Simulation summary

r2SCAN and r2SCAN+rVV10 run on Ba4GeSiS8 in Pmc21, no. 26 (remark: signs depend on the cell's orientation) finished: electro-optic coefficient r42 = -0.74 pm/V, electro-optic coefficient r51 = 0.49 pm/V, electro-optic coefficient r23 = -0.33 pm/V, electro-optic coefficient r13 = -0.25 pm/V, electro-optic coefficient r33 = 0.13 pm/V
r2SCAN meta-GGA run on BaVSbO6 in P-31c, no. 163 finished: electronic contribution to the dielectric constant = 4.32, ε_ion = 20.5, index of refraction (n) = 2.08, double refraction = 0.342, below-bandgap Fresnel reflectance = 0.123, α_e = 16.8 Å³ per formula unit
HSE06 hybrid DFT run on K2MoO4 in C2/m, no. 12 finished: electronic contribution to the dielectric constant = 2.54, index of refraction (n) = 1.59, double refraction = 0.010, below-bandgap Fresnel reflectance = 0.052, α_e = 10.3 Å³ per formula unit
r2SCAN meta-GGA run on YAgGe in F-43m, at 600 K finished: percentage ratio of third-order to harmonic forces under classical thermal sampling = 23, four-phonon scattering as a percentage of all scattering of heat-carrying phonons = 20, percentage of lattice thermal conductivity from wave-like tunnelling = 5
r2SCAN+SOC run on CaBi2O5 in Cmcm, no. 63, conduction electrons (remark: The undoped crystal's own electrons and holes change the coefficient by 10 μV/K or more up to 10²¹ per cm³ at 300 K, up to 10²¹ at 600 K and up to 10²¹ at 900 K, and the second set's often at heavier doping and lower temperature too. Those values hang on the overlap, and on giving electrons and holes the same relaxation time. r2SCAN can close a real gap. HSE06 gives these bands no gap) finished: thermopower S with 1e+18 carriers/cm³ at 600 K = -5 μV/K, thermopower S with 1e+19 carriers/cm³ at 600 K = -5 μV/K, thermopower S with 1e+20 carriers/cm³ at 600 K = -4 μV/K, thermopower S with 1e+21 carriers/cm³ at 600 K = -2 μV/K
r2SCAN meta-GGA run on Ba3PtAl10O20 in C2/m, no. 12 finished: phonon cutoff frequency = 989 cm⁻¹, ω_LO,max at Γ = 985 cm⁻¹, average phonon wavenumber = 438 cm⁻¹, Debye temperature from the mean lattice vibrational frequency = 841 K, largest gap in the phonon spectrum = 8 cm⁻¹, zero-point vibrational energy = 81.5 meV atom⁻¹
r2SCAN+SOC run on Li2Sn(OH)6 in P21/c, no. 14, conduction electrons finished: thermopower S with 1e+18 carriers/cm³ at 900 K = -547 μV/K, thermopower S with 1e+19 carriers/cm³ at 900 K = -350 μV/K, thermopower S with 1e+20 carriers/cm³ at 900 K = -168 μV/K
HSE06+SOC run on HgSnS in Cmcm, no. 63, conduction electrons finished: thermopower S with 1e+18 carriers/cm³ at room temperature = -16 μV/K, thermopower S with 1e+19 carriers/cm³ at room temperature = -17 μV/K, thermopower S with 1e+20 carriers/cm³ at room temperature = -21 μV/K, thermopower S with 1e+21 carriers/cm³ at room temperature = -11 μV/K
r2SCAN+SOC run on La2HfN2Se2 in I4/mmm, electrons (remark: The undoped crystal's own electrons and holes change the coefficient by 10 μV/K or more up to 10¹⁸ per cm³ at 900 K, and the second set's often at heavier doping and lower temperature too. Those values hang on the gap, and on giving electrons and holes the same relaxation time. r2SCAN usually makes a gap too narrow. HSE06 gives these bands a gap of 1.59 eV) finished: thermopower S with 1e+18 carriers/cm³ at room temperature = -472 μV/K, thermopower S with 1e+19 carriers/cm³ at room temperature = -274 μV/K, thermopower S with 1e+20 carriers/cm³ at room temperature = -93 μV/K, thermopower S with 1e+21 carriers/cm³ at room temperature = -42 μV/K
r2SCAN meta-GGA run on BaTa2O6 in Pbam, no. 55 finished: percent a-axis strain at 1% volumetric strain = 0.12, per cent change in b-axis length for a unit-cell volume change of 1 per cent = 0.70, per cent change in c-axis length for a unit-cell volume change of 1 per cent = 0.18
r2SCAN meta-GGA run on Ca2GaGeN in P21/m, no. 11, calculated at 600 K finished: median group velocity of heat-carrying phonons along the direction of highest thermal conductivity = 2.2 km s⁻¹, median τ of heat-carrying phonons along the κ_max direction = 3.8 ps
r2SCAN+rVV10 run on K2CuNbSe4 in Fddd, no. 70, calculated at 300 K finished: frequency at which the normalised accumulated lattice thermal conductivity reaches 50% = 35 cm⁻¹, frequency at which the normalised accumulated lattice thermal conductivity reaches 90% = 110 cm⁻¹